r2SCAN+D4 gives the (11-20) surface of RbLaS2 in R-3m (6.4 Å film) (remark: doubtful: it includes the strain energy of another functional's geometry) an E_surf of 0.78 J/m2.
PBEsol gives the (11-20) surface plane of CsTlTe in P3m1 (film 7.5 angstroms in thickness) an E_surf of 0.18 J/m2.
r2SCAN+rVV10 predicts that the (100) surface plane of Co2PtNi3Al6 in P2/m (film 12.2 angstroms in thickness) (remark: doubtful: it includes the strain energy of another functional's geometry) has an E_surf of 2.21 J/m2.
HISS predicts that the (010) surface plane of Ni5Ge in Cmmm (film 10.4 angstroms in thickness) (remark: doubtful: it includes the strain energy of another functional's geometry) has an E_surf of 1.45 J/m2.
PET-OMat-S (machine-learned potential) predicts that the (110) surface plane of Ag5Cu in P4/mmm (film 4.0 angstroms in thickness) has an E_surf of 0.89 J/m2.
HISS predicts that the (010) surface plane of RbSbF3Br in P-1 (film 6.8 angstroms in thickness) (remark: doubtful: it includes the strain energy of another functional's geometry) has an E_surf of 0.11 J/m2.
PBEsol predicts that the (100) surface plane of Mn2Hg5 in P4/mbm (film 14.6 angstroms in thickness) has an E_surf of 0.59 J/m2.
r2SCAN predicts that the (001) surface plane of LaIrIn2 in Cmcm (film 4.1 angstroms in thickness) has an E_surf of 1.18 J/m2.
PET-MAD-S 1.6 (machine-learned potential) gives the (100) surface plane of La2Sc2Bi2P in I4/mmm (film 7.3 angstroms in thickness) an E_surf of 0.87 J/m2.
PBEsol gives the (11-20) surface plane of CsPrS2 in R-3m (film 4.2 angstroms in thickness) an E_surf of 0.47 J/m2.
PET-OMat-S (machine-learned potential) gives the (11-20) surface plane of CsHSe in R3m (film 16.8 angstroms in thickness) an E_surf of 0.13 J/m2.
optB88-vdW predicts that the (100) surface plane of Ca6AuAg in I4/mmm (film 10.4 angstroms in thickness) (remark: doubtful: it includes the strain energy of another functional's geometry) has an E_surf of 0.60 J/m2.